{"formula": "LuSc3N4", "sg": "#187", "xc": "hybrid DFT (HSE06)", "calculated bandgap [eV]": 1.47}